{"formula": "Mo3Ta4", "sg": "R3m", "case": "(11-20)-oriented surface, 11.3 Å thick", "xc": "EAM (force field)", "surface energy per unit area [J/m²]": 2.14}
{"formula": "niobium diarsenide", "sg": "C2/m", "xc": "DFT (r2SCAN)", "theoretical electronic gap between occupied and empty levels [eV]": 0.000}
{"formula": "Al15Rh16Sb", "sg": "Fm-3m", "xc": "DFT (PBEsol)", "electronic DOS in a window of about ±0.4 eV centered on the Fermi energy [states/eV per atom]": 0.475}
{"formula": "AlIn2Sc5", "sg": "I4/mmm", "case": "(100)-oriented surface, 8.9 Å thick", "xc": "HISS", "remark": "doubtful: it includes the strain energy of another functional's geometry", "surface energy per unit area [J/m²]": 1.18}